Simulation summary

Hf4MoPd [P4/mmm] by MACE-MPA-0 (machine-learned potential) -> single-crystal elastic constant C44 48.75 GPa, Poisson's ratio from the Hill-averaged bulk and shear moduli 0.358, polycrystalline longitudinal elastic wave velocity vl 3.816 km/s, transverse wave speed cT in a polycrystalline solid 1.792 km/s, Debye temperature ΘD from the average sound velocity 222.5 K
AlCoGe [P4/nmm] by r2SCAN -> enthalpy of formation -0.27 eV atom⁻¹